{"compound": "K2PdS12Si5", "space_group": "I4/mcm", "system": "P dopant on a S site (P_S)", "method": "the study of a defect (r2SCAN, against HSE06's band edges)", "defect formation energy E_f (E_F at midgap, most favorable chemical potentials) [eV]": 2.13, "photon energy at the acceptor emission maximum [eV]": 1.45, "classical carrier capture barrier ΔE_b [eV]": 1.46}